First-principles data

| formula | case | theory | remark | result |
|---|---|---|---|---|
| an isolated pair of neutral H and Li atoms | lowest electronic state found, classical scattering by the repulsive part of the potential, by centre-of-mass energy | scalar-relativistic CCSD(T) | not checked against measurements; less sure, as one determinant describes the pair poorly | momentum-transfer cross section (at 100 eV) 0.213 Å²; momentum-transfer cross section (at 300 eV) 0.0567 Å² |
| free pair of neutral sulfur and cadmium atoms | classical trajectories on the repulsive branch of the lowest potential curve found, at the stated c.m. energy | scalar-relativistic r2SCAN | not checked against measurements | momentum-transfer cross section (at 100 eV) 3.85 Å²; momentum-transfer cross section (at 300 eV) 2.38 Å²; momentum-transfer cross section (at 1000 eV) 1.27 Å²; momentum-transfer cross section (at 3000 eV) 0.614 Å² |